According to r2SCAN, a free-standing 2D crystal of gallium(II) selenide has a calculated band gap E_g of 2.49 eV.
At the r2SCAN0 level, TiHf2S3Se3 (P3m1) (under biaxial strain of -1.2% in the (0001) plane) (remark: doubtful: the step to a band edge, which was taken from another method's bands, may not hold here) shows a calculated lowest direct bandgap of 1.711 eV.
At the revTPSS level, CaKCO3F (P-6m2) (under biaxial strain of +2% in the (0001) plane) shows a calculated band gap E_g of 4.77 eV.
At the PBEsol level, hafnium zirconium niobium oxide (Hf2ZrNbO8) (Pmm2) (+2% biaxial strain parallel to (001), zero out-of-plane strain) shows a mean distance to the closest neighbouring atom of 2.074 Å, a minimum first-shell coordination distance d_min of O of 2.056 Å and a longest O–neighbour distance in the first coordination sphere of 2.620 Å.
At the PBE level, BaPbAl4Te8 (P422) (+3% biaxial strain in the (001) plane) shows a strain energy of 7.992 meV per atom and an average in-plane stress (σ_xx + σ_yy)/2 (tensile > 0) of 1.176 GPa.
According to PBEsol, ordered Si0.5Ge0.5 (P-6m2) has a V/N of 21.2 A^3/atom.
According to r2SCAN, PbCsI2Br (Pmmm) (starting from the P21/m structure) (remark: doubtful: it includes the strain energy of another functional's geometry) has an energy difference ΔE with respect to the Pmmm phase of 0.05 meV per atom.
According to PET-OMAD-S (machine-learned potential), titanium niobium molybdenum nitride (Ti2Nb2MoN5) (Cm) (under biaxial strain of +1.2% in the (001) plane) has a strain energy of 4.054 meV per atom and an average in-plane stress (σ_xx + σ_yy)/2 (tensile > 0) of 5.294 GPa.